Calculated properties

[detailed balance with unit sticking on RPBE//rev-vdW-DF2] cod adsorbed on Si-terminated PtSi(011) (axes b < a < c), cod: 1,5-cyclooctadiene (remark: the same calculation in rev-vdW-DF2 missed its lab check on binding energies): log10 of the desorption rate constant in s⁻¹ (200 °C) = 8.3, log10 of the desorption rate constant in s⁻¹ (300 °C) = 10.0, log10 of the desorption rate constant in s⁻¹ (400 °C) = 11.2
[transition-state theory on r²SCAN+rVV10] bare TiN(100), reaction thiophene → C4H3S* + H* (by C-H scission, on the surface's metal atoms), 1.16 nm² cell, gas at 10 Pa (remark: this method missed its lab check on sticking probabilities; assumes that the H is carried off): log10 of the net rate per site in s⁻¹, ignoring competing reactions (150 °C) = -5.7, log10 of the net rate per site in s⁻¹, ignoring competing reactions (250 °C) = -3.6, log10 of the net rate per site in s⁻¹, ignoring competing reactions (350 °C) = -2.9, log10 of the net rate per site in s⁻¹, ignoring competing reactions (450 °C) = -2.3
[r²SCAN + Boltzmann transport with a constant mean free path] CoMo2B2 [No. 71], r2SCAN structure, axes a < b < c (remark: this method missed its lab check): apparent carrier density from the size of the mean Hall coefficient at 295 K = 9.34 ×10²² cm⁻³, Hall mobility at 295 K per nm of mean free path = 0.637 cm²/(V s)
[binary-encounter-Bethe (BEB) theory on Hartree-Fock orbitals with an ωB97M-V threshold] gaseous GaMe(OH2), name: aqua(methyl)gallium (remark: not checked against measurements): total electron-impact ionization cross section at 50 eV = 8.85 Å², total electron-impact ionization cross section at 70 eV = 9.21 Å², total electron-impact ionization cross section at 100 eV = 8.89 Å², total electron-impact ionization cross section at 200 eV = 7.13 Å², total electron-impact ionization cross section at 500 eV = 4.37 Å², total electron-impact ionization cross section at 1000 eV = 2.73 Å²
[LAK with a full core hole on r²SCAN geometries] In-Ga-Zn oxide (amorphous, 1:1:4 metal atomic ratio), mean spectrum of 8 random O atoms, defect-free, quenched sample 1, 1 eV broadening, energy scale calibrated to ZnO's measured peak (remark: not checked against measurements; a learned potential made the glass): peak cross-section of the O K-edge absorption (the only peak) = 0.88 Mb
[harmonic transition-state theory on RPBE//rev-vdW-DF2] reaction SiBr* + H* → HBr* + Si* on Si-terminated C54-TiSi2(111) (remark: the surface itself rearranges; only an estimate, as no saddle converged): log10 of the backward rate constant in s⁻¹ (300 °C, per site at unit coverages) = 7.9
[rev-vdW-DF2 on r²SCAN+rVV10 geometries] one Ga atom on free-standing monolayer h-BN with a six-atom hole (one ring) whose 6 rim atoms each carry one H (remark: the same calculation in r2SCAN+rVV10 missed its lab check): binding energy (at its deepest site, against the free atom, positive if bound) = 0.58 eV, energy relative to the free atom (at the transition state for passing through) = 0.46 eV, energy relative to an adatom on the pristine sheet (at its deepest site) = -0.27 eV, energy relative to an adatom on the pristine sheet (at the transition state for passing through) = 0.77 eV
[RPBE//r²SCAN+rVV10] otherwise H-covered Ge(001)-2×1, reaction Cl* + H* → HCl(g) (recombinative desorption) at the two atoms of one dimer (Ge-Cl and Sn-H), 2.56 nm² cell (remark: not checked against measurements): reaction energy (to the separated products) = 1.05 eV, reaction energy (to the adsorbed products, before desorption) = 1.08 eV, desorption energy of the gaseous product = -0.03 eV
[DD-PBE0] interstitial O2 molecule in a-InGaO with In:Ga = 2:1 (remark: a learned potential made the glass; not checked against measurements, and a related check on crystals missed): standard deviation over sites beside voids of the transition level (0/-2) = 0.37 eV, standard deviation over sites beside voids of the transition level (0/-1) = 0.48 eV, standard deviation over sites beside voids of the transition level (-1/-2) = 0.43 eV
[transition-state theory on rev-vdW-DF2//r²SCAN+rVV10] OH-terminated amorphous Al2O3 (7.2 OH nm⁻²), reaction O-H* + MoCl5 → O-MoCl4* + HCl at a full inhibitor layer of 1-octanethiol (bound by OctSH + OH* → C8H17S* + H2O; 4.5 per nm²), less one molecule per cell,, 1.11 nm² cell, gas at 10 Pa (remark: not checked against measurements; no saddle was found; one patch of a glass that a learned potential made; the products lie above the transition state; the slab has a lower form; with estimated vibrations): log10 of the net rate per site in s⁻¹, ignoring competing reactions (250 °C) = -9.0, log10 of the net rate per site in s⁻¹, ignoring competing reactions (400 °C) = -6.6, log10 of the net rate per site in s⁻¹, ignoring competing reactions (550 °C) = -5.1
[rev-vdW-DF2] the reaction CH3CH2CO* + O* → CH3CHCO* + OH* on Co(0001) (remark: not checked against measurements): reaction energy (each species adsorbed separately) = 0.37 eV
[r²SCAN+rVV10] PH3 adsorbed on bare Ni(111), coverage 1.20 per nm², intact (remark: at best metastable, as a reacted form is lower in r2SCAN+rVV10): net Bader charge on the adsorbate = -0.01 e, work function change on adsorption = -0.62 eV, magnitude of the adsorbate's Hirshfeld spin moment = 0.00 μB
[PBEsol + Landauer transport] Mn on the Si site at the (110) twin boundary in MnP-type NiSi, 2.94 solute atoms per nm² (remark: the same calculation in r2SCAN missed its lab check on pure metals' clean boundaries; what a magnetic solute adds depends strongly on the functional; may not be converged): specific resistance added to the clean boundary's = 0.48 fΩ m², specific resistance = 1.62 fΩ m², mean electron reflection probability = 50.0 %, Landauer conductance per area = 0.3081 ×10¹⁵ S/m²
[RPBE//rev-vdW-DF2] Mo(NH)F4(ad) → Mo(NH)F3(ad) + F(ad) on β-Mo2N(001) (Mo/N-terminated) (remark: this method puts whole depositions too far uphill): reaction energy (each species adsorbed separately) = -0.35 eV
[r2SCAN meta-GGA] layered hexagonal (held flat) AlN with Zn on 25% of the cation sites and Ta on 12.5% of the cation sites, stress-free, one quasi-random Al30Zn12Ta6N48 cell (remark: not checked against measurements): energy relative to the wurtzite phase = 172.5 meV per formula unit
[rev-vdW-DF2] reaction Rh(cod)(Cp)* → Rh(cyclo[CCHCHCHCH])(cod)* + H* on Rh(111) precovered with 1.3 (Cp) per nm², 1.57 nm² cell, cod: 1,5-cyclooctadiene (remark: this method missed its lab check on clean surfaces' barriers): activation barrier from the adsorbed reactant = 0.31 eV, energy of the transition state less that on the clean surface, both relative to the gas = 0.16 eV